Simulation summary

When SiH2I adsorbed on Si-terminated CoSi2(111) precovered with 2.7 Me-amd per nm² (1.49 nm² cell, Me-amd: N,N'-dimethylacetamidinate) is calculated with rev-vdW-DF2 (remark: this method missed its lab check on clean surfaces; an adsorbed state may be short-lived; the layer has a lower arrangement that the search missed; the clean surface's cell may differ in width), the adsorption energy difference from the bare surface (positive if weaker) is -0.18 eV.
We ran r2SCAN on r2SCAN+rVV10 geometries on a surface O atom (bonded to 2 H and Ge; donating an H bond to Br, donating an H bond to O; level with the adsorbate-free surface's top heavy atom) beside reacted HBr (split into Br (with no bond to the surface) and H (on O)) on Ge(100)-(2×1), with one OH and one H on each dimer, and every OH on the same side of the row (coverage 0.78 per nm²) (remark: other products may be lower) and found that its atoms-in-molecules (AIM) charge on O in the ground state is -1.34 e and its final-state partial charge on O from Bader analysis, including the charge of the core hole is -0.86 e.
We ran r2SCAN on HSE06 geometries on Si on Hf's site next to interstitial Cu in monoclinic HfO2 in P21/c (charge +2, spin 1/2, about C1 symmetry, nucleus: O with 1 Cu at 1.95 Å and 3 Hf at 2.13 to 2.27 Å, 1.95 Å from the atom with the most spin) and found that its ¹⁷O quadrupole coupling constant is -3.50 MHz and its Voronoi atomic spin population ρ is 0.093 electrons.
When the etch step (*Si)2(*SiH)Si• + HF(g) → (*Si)2(*SiH)SiF + H(g) (the dangling bond taking F from HF) on Si(100)-(2×1), with one H on each dimer atom (1.18 nm² cell) is calculated with RPBE//r2SCAN+rVV10 (remark: not checked against measurements), the reaction energy from separated reactants to separated products is 0.36 eV.
We ran RPBE//r2SCAN+rVV10 on the etch step (*O)SiF3 + HF(g) + NH3(g) → *OH + NH3(g) + SiF4(g) (HF breaking the last Si-O back bond, with NH3 as the proton's relay; once the site has reacted with 2 HF) on amorphous SiO2 with 1.4 free OH per nm² (at the Si that starts bonded to F at 1.56, F at 1.57, F at 1.58 and O at 1.59 Å, whose 1.59 Å bond breaks, 1.45 nm² cell) (remark: r2SCAN+rVV10 missed its lab check on barriers; a barrierless path may exist; a higher saddle may lie on the way; one patch of a glass that a learned potential made; one site of one small amorphous model; the saddle covers only a later part of the step; the surface is metastable, as it has a lower form) and found that its forward barrier from the adsorbed state is 0.24 eV, its ΔETS vs. isolated reactants is -0.15 eV and its overall energy barrier (largest increase from any state to a subsequent one, including desorption) is 0.24 eV.
When B_C near the interface of SiO2 with the polar (0001) and (000-1) faces of 4H-SiC (in 4H-SiC, 1.3 Å from Si-face SiO2/4H-SiC(0001) interface 1, site coordinated by 4 Si) is calculated with r2SCAN meta-GGA (remark: one site in one model; one charge is only metastable; includes a wider rearrangement of the stack; the same calculation in HSE06 missed its lab check), the defect level (+1/0) above EV of 4H-SiC is -1.42 eV.
We ran HSE06 ΔSCF on r2SCAN+rVV10 geometries on a surface O atom (bonded to 3 Al, and to Ga of the adsorbate; 0.5 Å below the adsorbate-free surface's top heavy atom) beside reacted GaMe3 (split into C2H6Ga (on O) and CH3 (on Al)) on clean surface of Al2O3 in the amorphous phase (areal coverage of 0.90 per square nanometer) (remark: its lab check passed, but had no case like this; one small patch, and a learned potential made the glass; other products may be lower) and found that its O 1s BE (vs. E_vac of the adsorbate-free surface, one-point calibration to experiment) is 536.52 eV and its O 1s binding energy shift relative to the substrate peak is -0.30 eV.
When In substituting for P near the interface between Al2O3 and In-terminated InP(001) (4.7 Å into the InP from interface 2, the lower cation-terminated (001) face of InP against Al2O3, at a site bonded to 4 In) is calculated with HSE06 hybrid DFT (remark: one site in one model), the net magnetic moment (spin only) in charge state -1 is 1 μ_B, the length of the shortest bond formed by the In atom, with In, in the -1 charge state is 2.675 Å, the q_IAO(In), charge state -1 is -0.29 e and the largest atomic Hirshfeld spin population, on In, charge state -1 is 0.26 μ_B.
We ran r2SCAN on r2SCAN+rVV10 geometries on the adsorbed product of the step O-H* + Ta(NtBu)(NEt2)3 → O-Ta(NtBu)(NEt2)2* + HNEt2 on hydroxylated m-ZrO2(001) at a bridging OH coverage of 7.5 nm⁻² (areal coverage of 0.93 per square nanometer) (remark: the product may have lower forms) and found that its ΔVL on adsorption with respect to the adsorbate-free substrate is -0.39 eV.
We ran r2SCAN on HSE06 geometries on a substitutional vanadium impurity at the Al site in wurtzite AlN in P6_3mc (charge -1, spin 3/2, about C1 symmetry, nucleus: Al with 4 N at 1.86 to 1.91 Å, 3.03 Å from the atom with the most spin) (remark: the sign means little, as η is near 1) and found that its e²qQ/h of ²⁷Al is -1.30 MHz.
When a wurtzite-phase Zn0.67Mg0.33O (0001) layer between two grounded W-terminated WN (0001) contacts (8 cation planes thick, ordered alloy with zigzag chains of the rarer cation, NiAs-type WN strained to fit the film, single domain, planes counted from the interface that the polarization points away from) is calculated with r2SCAN+rVV10 (remark: not checked against measurements; an interface reacted), the average atoms-in-molecules (AIM) charge per cation in cation layer 1 is 1.02 e, the average atoms-in-molecules (AIM) charge per cation in cation layer 2 is 1.40 e, the average atoms-in-molecules (AIM) charge per cation in cation layer 3 is 1.40 e, the average atoms-in-molecules (AIM) charge per cation in cation layer 4 is 1.40 e, the average atoms-in-molecules (AIM) charge per cation in cation layer 5 is 1.40 e and the average atoms-in-molecules (AIM) charge per cation in cation layer 6 is 1.40 e.
When the F-43m phase of SiGe with Cd-for-Ge substitution at 6.25% of the Ge positions (doping level 1.5×10²¹ cm⁻³) (neutral dopants arranged periodically in an ordered alloy, fixed undoped r2SCAN cell, without spin-orbit interaction) is calculated with LAK on r2SCAN geometries (remark: the same calculation in HSE06 missed its lab check), the rigid-band optical mass of the undoped host at the same hole density is 0.405 m_e and the unscreened plasma energy Ep for an equal density of holes in the frozen band structure of the undoped crystal is 3.16 eV.
We ran DFT (PBEsol) on substitutional Ti at the Hf site in amorphous HfO2 between two Ru(0001) electrodes (at interface 1, 2.8 Å away from the last atomic plane of the electrode, bonded to 5×O and 3×Ru, 10.5×10¹³ cm⁻²) (remark: one site in one model; includes a wider rearrangement of the stack; another form of the defect shifts it differently; only its sign was checked against measurements) and found that its change in n-type Schottky barrier height, ΔSBH_n (positive with rising EWF) is 0.14 eV.
We ran rev-vdW-DF2 on O-precovered Ru(0001) (9.8 O per nm²) with adsorbed CHOH (lateral cell area: 1.02 nm²) (remark: this method missed its lab check on clean surfaces; an adsorbed state may be short-lived) and found that its adsorption energy difference from the bare surface (positive if weaker) is 0.18 eV.
We ran r2SCAN+rVV10//rev-vdW-DF2 on the reaction Co(Me-amd)2(g) → Co(s) + 2 CH3CN(g) + C2H4(g) + 2 HCN(g) + 3 H2(g) (Me-amd: N,N'-dimethylacetamidinate) (remark: this method missed its lab check, putting depositions too far uphill) and found that its Gibbs free energy of reaction at 200 °C and 1 bar partial pressure of each gas is -0.04 eV.
When the Ga_i-P_N associate in wurtzite GaN in P6_3mc (μ_tot(q = +3) = 0 μB, μ_tot(q = +2) = 1 μB, q = +2 in a metastable atomic configuration) is calculated with HISS (remark: one charge is never the lowest (negative U); such values missed their lab check), the vertical emission energy for radiative electron capture at charge state +3 is 0.71 eV, the vertical photoionization energy for electron emission from charge state +2 is 2.21 eV, the classical (Franck-Condon) emission energy for radiative hole capture at charge +2 is 1.85 eV and the vertical optical ionization energy, hole to the valence band, initial charge state +3 is 3.35 eV.
We ran r2SCAN meta-GGA on copper interstitial at the Al-core 30-degree Shockley partial in AlSb in F-43m (Burgers vector 1/6⟨112⟩, line along ⟨110⟩, glide plane (111), core structure: glide set, with its core atoms paired along the line, one defect per 17.5 Å of line) (remark: this method missed its lab check in Si; includes the potential of a charged line, which depends on the cell) and found that its defect–dislocation binding energy for q = +1, positive for attraction is 0.48 eV.
We ran r2SCAN meta-GGA on bromine trapped by the osmium vacancy in OsAl in Pm-3m (Br with 8 Al and 6 Os neighbors) (remark: not checked against measurements; the small cell strains the interstitial, raising its energy) and found that its interstitial Br–vacancy binding energy without zero-point correction (positive = attractive) is 6.12 eV and its binding energy Eb between the vacancy and the Br interstitial (zero-point vibrations included, positive if binding is favourable) is 6.15 eV.
When the Ti_Si-C_Si associate in 4H-SiC (4H polytype, charge -1, C1 symmetry, local vibrational mode: the highest of 5, mostly of atoms other than the defect's C, in a phonon gap) is calculated with HSE06 at r2SCAN's lattice (remark: its lab check passed, but had no case like this), the harmonic wavenumber for a supercell of 96 lattice sites with single-k-point sampling is 718 1/cm.
We ran optB88-vdW//rev-vdW-DF2 on the reaction Ru(acac)2(CO)2(g) + AlCl3(g) + 7/2 H2(g) → RuAl(s) + CH3CCC(CH3)O(g) + CH3CHO(g) + CH3CCH(g) + 2 CO(g) + 3 HCl(g) + 2 H2O(g) (acac: acetylacetonate) (remark: this method missed its lab check, putting depositions too far uphill) and found that its E_elec(products) − E_elec(reactants) is 8.06 eV, its Gibbs free energy of reaction at 200 °C and 1 bar partial pressure of each gas is 4.07 eV, its Gibbs free energy of reaction at 300 °C and 1 bar partial pressure of each gas is 3.25 eV and its Gibbs free energy of reaction at 400 °C and 1 bar partial pressure of each gas is 2.45 eV.
We ran B3LYP-D4/C-PCM on the second TS of F⁻-induced Si–O bond scission in aqueous Si(OSiH3)(OH)2-OSiH3 (a molecular model of SiO2) (4 further explicit waters, etchant at 1 mol/L, associative path; at this point: Si-O breaks) and found that its interatomic distance r(Si-O) for the bond to the departing group is 2.394 Å and its modulus of the imaginary frequency ωi is 148 1/cm.
When the monoanion [Fe(C2O4)(OH)(H2O)3]⁻ in water solution (octahedral, quintet, ligand bound by 2 carboxyl O; ligand, in any protonation state: oxalate) is calculated with B3LYP-D4/C-PCM with 12 explicit outer waters, the average Fe–O bond distance for coordinated carboxy groups is 2.163 Å, the average iron–hydroxide bond distance is 2.014 Å, the mean iron–oxygen distance for inner-sphere water ligands is 2.234 Å, the number of H-bonds donated by the solute to the outer waters is 7 and the no. of H-bonds accepted from outer H₂O is 7.
We ran PBEsol on HSE06 geometries on vanadium (V, which isn't a vacancy) on Si's site in Si2N2O in Cmc21 (charge 0, spin 1/2, about C1 symmetry, nucleus: Si with 1 O at 1.62 Å and 3 N at 1.71 to 1.73 Å, 3.07 Å from the atom with the most spin) (remark: the isotropic part lacks core polarization) and found that its Fermi-contact hyperfine coupling a for silicon-29 is -13.7 MHz and its axial component b of the ²⁹Si hyperfine tensor (A∥ = a + 2b) is -0.67 MHz.
We ran r2SCAN+rVV10 on r2SCAN geometries on the recoil ejection of I from the surface of initially adsorbate-free Cu(111) slab with I added at an areal density of 6.1 nm⁻² (I recoil perpendicular to and away from the surface, outermost site, 3 I–Cu surface bonds, cell area 0.66 nm², 0 K) (remark: the same calculation in r2SCAN missed its lab check on differences between elements' cohesive energies) and found that its frozen-geometry removal energy E_rem of neutral I is 3.16 eV.